Calculated properties

We ran GGA-PBEsol on a Be substitutional on Fe (BeFe) in tetragonal FeIr3 [P4/mmm, #123] (1 in 8) and found that its average DOS within approximately ±0.4 eV of the Fermi level is 1.058 states/eV per atom, its spin polarization around the Fermi energy is 1.33 %, its net spin magnetization integrated over the cell is 2.457 Bohr magnetons and its highest spin moment of any atom is 2.351 Bohr magnetons.